Nd2Ni7P4 (No. 31) by DFT-r2SCAN => mean Bader charge on neodymium atoms 1.58 e, mean Bader charge on nickel atoms -0.02 e, mean Bader charge on phosphorus atoms -0.76 e